Simulation summary

Formula, Space group, System, Method, Result
V3GaO8, Cm, -, DFT (PBEsol), lowest optical phonon at the zone centre (negative if imaginary) 127.8 cm⁻¹
monoclinic PtTeSe4, C2/m, -, rVV10, lattice constant a 11.91 Å; lattice constant b 3.886 Å; lattice constant c 6.797 Å; density 6.883 g/cm³; mean distance to the nearest neighbour 2.631 Å; β of the conventional cell 101.6 °
Ti3Ru, Immm, -1% biaxial strain in the (001) plane, r2SCAN meta-GGA, lattice constant a 3.068 Å; lattice constant b 4.440 Å; lattice constant c 9.090 Å; density 6.563 g/cm³; mean distance to the nearest neighbour 2.611 Å; shortest distance from Ti to its first shell of neighbours 2.581 Å
tetragonal Sc3Zn2Cd, P4/mmm, -, SevenNet-0 (machine-learned potential), bulk modulus 69 GPa
cubic VFe2Ga, Fm-3m, -, MACE-MPA-0 (machine-learned potential), lowest optical phonon at the zone centre (negative if imaginary) 227.5 cm⁻¹
monoclinic ordered AgGaS1.5Te0.5, C2, "+1.5% biaxial strain in the (010) plane, other dimensions held", r2SCAN meta-GGA, "energy relative to the unstrained cell 4.193 meV/atom; mean in-plane stress, positive in tension 1.832 GPa"
tetragonal TiPt2In, P4/mmm, on the lattice of ScPt2In, DFT (PBEsol), "resistivity times mean free path, ρλ (in the basal plane) 13.28 10⁻¹⁶ Ω m²; resistivity times mean free path, ρλ (along c) 14.49 10⁻¹⁶ Ω m²"
rhombohedral K2LiAs, R3m, -, DFT (PBEsol), elastic constant C11 40.03 GPa; elastic constant C13 6.52 GPa; elastic constant C33 7.20 GPa